A defect pair of an Al monovacancy and F replacing O in alpha-Al2O3 (space group R-3c, No. 167) (charge 0, spin 1, about C1 symmetry, nucleus: Al with 6 O at 1.84 to 2.00 Å, 1.87 Å from the atom with the most spin) was studied in HSE06 (remark: the isotropic part lacks core polarization), where its isotropic component of the aluminum-27 hyperfine interaction equals -10.0 MHz and its axial part b of the aluminum-27 hyperfine interaction (A∥ = A_iso + 2b) equals 0.58 MHz.
Within r2SCAN on HSE06 geometries, Al on the N site in wurtzite AlN (space group P63mc, No. 186) (charge +1, spin 3/2, about C3v symmetry, nucleus: Al with 3 N at 1.85 to 1.86 Å and 1 Al at 2.37 Å, 2.37 Å from the atom with the most spin, mean of 3 alike) (remark: the isotropic part lacks core polarization) is found to have an isotropic component of the aluminum-27 hyperfine interaction of 71.1 MHz and an axial part b of the aluminum-27 hyperfine interaction (A∥ = A_iso + 2b) of 9.27 MHz.